Simulation summary

Hf3S4Se2 (space group P-3m1), P-3m1 order with 17% unlike pairs by B3LYP => calculated band gap 1.22 eV
TaTiSi₄ (space group F222), 4 GPa by GGA-PBE => calculated band gap 0.00 eV
SnSi5C6 (space group P3m1), +1.5% biaxial strain in the (0001) plane by GGA-PBE => calculated band gap 0.93 eV
Mo4STe7 (space group Pm), +3.6% shear strain between [100] and [001] by PBE0@PBE => calculated band gap 1.61 eV
ZrHfGe₂O₈ (space group I-4), (001) biaxial strain, ε = +1% by GGA-PBE => calculated band gap 3.80 eV
AlGaIn₂O₆ (space group R3) by HSE06@PBE => calculated band gap 3.44 eV
HfSe₂, 2D slab by HSEsol => calculated band gap 1.27 eV
Al₂GaInSb₄ (space group Pmm2), 2 GPa by HSE06@PBE => calculated band gap 1.16 eV